Compound & Space group & Case & Functional & Remark & Energy relative to the ordered P-4m2 structure [meV/atom] \\
\hline
CuPt-ordered In$_{0.5}$Al$_{0.5}$P & R3m, no. 160 & - & PET-OMat-S (machine-learned potential) & - & 15.97 \\
ordered Hg$_{0.5}$Cd$_{0.5}$Te & Ima2, no. 46 & - & MACE-MPA-0 (machine-learned potential) & - & -0.601 \\
CuPt-ordered In$_{0.5}$Ga$_{0.5}$Sb & R3m, no. 160 & - & PET-MAD-S 1.6 (machine-learned potential) & - & 4.410 \\
CdZnS2 & F-43m & - & r²SCAN & doubtful: it includes the strain energy of another functional's geometry & 17.67 \\
ordered Al$_{0.5}$Ga$_{0.5}$As & Ima2, no. 46 & - & GFN1-xTB (tight binding) & - & 2.500 \\
TiSi$_{3}$O$_{8}$ & I-42d, no. 122 & I212121-ordered & r²SCAN+D3(BJ)-ATM & - & -15.59 \\
ordered CsPbCl$_{1.5}$Br$_{1.5}$ & P4mm, no. 99 & - & PET-MAD-S 1.6 (machine-learned potential) & - & -0.603 \\
ordered AlAs$_{0.5}$Sb$_{0.5}$ & R3m, no. 160 & - & WC & doubtful: it includes the strain energy of another functional's geometry & 6.094 \\
Sc$_{2}$Ru$_{3}$Cu$_{3}$C$_{2}$ & P4mm, no. 99 & - & revPBE & doubtful: it includes the strain energy of another functional's geometry & -18.48 \\
ordered Hf$_{0.5}$Zr$_{0.5}$O$_{2}$ & Pban, no. 50 & - & SevenNet-l3i5 (machine-learned potential) & - & -2.794 \\
GaAlSb2 & R3m & - & MACE-MPA-0 (machine-learned potential) & - & 0.636 \\
RbYCdN$_{2}$ & Pm, no. 6 & - & GGA-PBEsol & - & 67.18 \\
ordered Mg$_{0.5}$Zn$_{0.5}$O & F-43m, no. 216 & - & rigid-ion Morse (force field) & - & 0.790 \\
ordered Rb$_{1.5}$K$_{1.5}$AgO & P4mm, no. 99 & - & WC & doubtful: it includes the strain energy of another functional's geometry & -0.401 \\